DFT results

formula  system  method  remark  trap energy ET − EV for the +2/+1 transition, with respect to the In0.5Ga0.5As valence band [eV]
As_Ga in the vicinity of the Al2O3/In0.5Ga0.5As(001) (As-terminated) interface  5.5 Å below the upper Al2O3/As-terminated In0.5Ga0.5As(001) interface (interface 1), in the In0.5Ga0.5As  r2SCAN meta-GGA  one site in one model; one charge is only metastable; the same calculation in HSE06 missed its lab check  -0.17